r2SCAN gives YB6 (#221) a density of states within about 0.2 eV of the Fermi level of 0.118 states/eV per atom.